compound, symmetry, functional, total magnetic moment per atom [μ_B/atom]
GdTaIr2Sb2, "I-42d, #122", DFT-r2SCAN, 0.00
scheelite rubidium periodate, -, DFT-PBE, 0.00
CsI, Fm-3m, DFT-HSE06, 0.00
SiO2 (silica), "P2_1, #4", DFT-r2SCAN, 0.00
KCuAu4S3, Ibam, r²SCAN+rVV10, 0.00
Hf3Te2S2Br4, "C2/m, #12", r²SCAN+rVV10, 0.00
LiPO3 (lithium metaphosphate), "Ibam, #72", DFT-HSE06, 0.00
CaHfO3, Cmcm, r²SCAN+rVV10, 0.00
KCu4MgV3O13, P21/m, DFT-r2SCAN, 0.00
Rb2TlAuS2, "C2/c, #15", DFT-PBEsol, 0.00
ZnAl2Te4, Pc, DFT-r2SCAN, 0.00
Mg4VO5, "R-3m, #166", DFT-r2SCAN, 0.00
NaBaFe4As4, "Cmmm, #65", DFT-r2SCAN, 0.00
Ca3Ni7Si2, "R-3m, #166", DFT-r2SCAN, 0.00
ordered GdSb0.5As0.5, "R-3m, #166", r²SCAN+rVV10, 0.00
Li4CrMn2P3, "C2/m, #12", DFT-r2SCAN, 0.00